First-principles data

PBE gives Ba2NiCl6 in Fm-3m a max. atomic moment of 1.45 μ_B, a saturation magnetization of 0.00 T and a ferromagnetic stabilization energy relative to the lowest competing magnetic order of -15 meV per magnetic atom. r²SCAN+rVV10 predicts that Mn2SnS4 in Cmmm has a formation enthalpy of -0.9 eV atom⁻¹. r2SCAN predicts that Nb2P5 in C2/m has a formation enthalpy of -0.6 eV atom⁻¹. r²SCAN+rVV10 predicts that Ca7Sb3ON in Cmmm has a ρ of 3.86 g/cm3, an energy relative to competing phases of 6 meV/atom and a crystal binding energy relative to isolated atoms of 4.27 eV atom⁻¹. r2SCAN gives Cs5Rb2Ni2F11 in I4mm a ρ of 4.79 g/cm3, an energy relative to competing phases of 12 meV/atom and a crystal binding energy relative to isolated atoms of 3.93 eV atom⁻¹. r²SCAN+rVV10 gives LuOBr in Pnma a computed band-gap energy of 4.8 eV. RPBE gives CaEr6Ir2Po2 in Imm2 (compare: mixture) (remark: 4f moments left out) a largest magnetic moment on any atom in GGA-RPBE of 0.08 μ_B. r2SCAN gives lithium tetrafluoroborate in I4_1/amd a ρ of 2.72 g/cm3, an energy relative to competing phases of 36 meV/atom and a crystal binding energy relative to isolated atoms of 5.02 eV atom⁻¹. Experimentally, LiBF4 (P3121) has a density of 1.967 g/cm³. HSE06 predicts that KMnHO in Cmce has a computed minimum direct band gap of 3.12 eV. r2SCAN gives FeNiAs4 in P2/m a formation enthalpy of -0.2 eV atom⁻¹. r²SCAN+rVV10 predicts that HfSe2S in Pnma has a computed band-gap energy of 0.6 eV. r2SCAN gives Sr2GaOsO6 in P4/mmm a computed band-gap energy of 1.3 eV. HSE06 predicts that Cu2PdBr4 in P4/mcc has a computed band-gap energy of 1.0 eV. r2SCAN predicts that Y3Mg3Al2Si in P-62m has a ρ of 3.37 g/cm3, an energy relative to competing phases of 65 meV/atom, a crystal binding energy relative to isolated atoms of 3.66 eV atom⁻¹ and a DOS(E_F) of 0.62 per eV per atom. PBE gives SmRhGe in Pnma (remark: 4f levels left out) a computed band-gap energy of 0.0 eV. r2SCAN gives KAgAu2Zn2 in Cmmm a computed band-gap energy of 0.0 eV.